First-principles data

| Compound | Space group | Theory | Remark | Electron effective mass [electron masses] |
|---|---|---|---|---|
| ordered GaP0.6As0.4 | I-4m2 | DFT (PBEsol) | - | 0.09 |
| ordered AlP0.25As0.75 | Cc | SCAN | doubtful | 0.32 |